Calculated properties

DFT (r2SCAN) gives cleavage on the (100) plane of GeO2 [P42/mnm] (rutile-type structure, cut between atomic planes 0.50 Å apart, with O outermost on both sides) a surface broken bond density Db of 15.7 per nm² and a longitudinal modulus along the plane normal of 319 GPa.
DFT (r2SCAN) gives cleavage on the (100) plane of cubic NiSi2 (nickel disilicide) [Fm-3m] (fluorite-type structure, cut between atomic planes 1.35 Å apart, with Si outermost on one side and Ni on the other) a surface broken bond density Db of 41.4 per nm² and a longitudinal modulus along the plane normal of 205 GPa.
DFT (r2SCAN) gives cleavage on the (10-11) plane of hexagonal ZrB2 (zirconium diboride) [P6/mmm] (AlB2-type structure, cut between atomic planes 1.45 Å apart, with B outermost on both sides) a surface broken bond density Db of 49.2 per nm² and a longitudinal modulus along the plane normal of 584 GPa.
DFT (r2SCAN) gives cleavage on the (100) plane of orthorhombic HfSi2 (hafnium disilicide) [Cmcm] (C49 structure, axes c < a < b, a cut that shares one atomic plane's atoms between the two sides, with 1 Hf and 1 Si per cell outermost on one side and 1 Hf and 3 Si per cell on the other) (remark: this cut was chosen for its relaxed work, and a flat one may break fewer bonds) a surface broken bond density Db of 37.6 per nm².
DFT (r2SCAN) gives cleavage on the (001) plane of tetragonal ZrAl3 (zirconium trialuminide) [I4/mmm] (D023 structure, cut between atomic planes 2.14 Å apart, with 1 Al per cell outermost on one side and 2 Al per cell on the other) a surface broken bond density Db of 50.0 per nm² and a longitudinal modulus along the plane normal of 224 GPa.
DFT (r2SCAN) gives cleavage on the (211) plane of cubic CoSi2 (cobalt disilicide) [Fm-3m] (fluorite-type structure, cut between atomic planes 1.08 Å apart, with Co and Si outermost on both sides) a surface broken bond density Db of 46.3 per nm² and a longitudinal modulus along the plane normal of 319 GPa.
DFT (r2SCAN) predicts that cleavage on the (100) plane of Pt3Ti [Pm-3m] (L12 structure, cut between atomic planes 1.96 Å apart, with Pt and Ti outermost on one side and Pt on the other) has a surface broken bond density Db of 52.0 per nm² and a longitudinal modulus along the plane normal of 376 GPa.